formula  symmetry  system  functional  result
Ba6IrPtAu2  R3  neutral Pt interstitial, 30-atom cell  GGA-PBEsol  DOS near E<sub>F</sub> (about ±0.4 eV) 0.579 states/eV per atom
La2RuCo3  P63/mmc  -  r²SCAN  softest optical mode frequency at q = 0 (negative if unstable) 54.60 1/cm
Pd<sub>3</sub>Cu<sub>13</sub>  Amm2  neutral Cu<sub>Pd</sub> (next to 11 Cu and 1 Pd), 32-atom host supercell  r²SCAN+rVV10  DOS near E<sub>F</sub> (about ±0.4 eV) 0.286 states/eV per atom
Sr2Au3Sn4Ge  C222  Ag substituting for Au (5-fold site), 1 in 9  HSE06  DOS near E<sub>F</sub> (about ±0.4 eV) 0.297 states/eV per atom